At the DD-PBE0 on HSE06 geometries level, a vacancy–Sn defect pair (V_As–Sn_Ga) in zinc-blende GaAs (charge +1, spin 1/2, about Cs symmetry, nucleus: As with 4 Ga at 2.44 to 2.48 Å, 2.48 Å from the atom with the most spin, mean of 2 alike) (remark: this charge is never the stable one; the sign means little, as η is near 1) shows a quadrupole coupling constant e²qQ/h of ⁷⁵As of 19.5 MHz.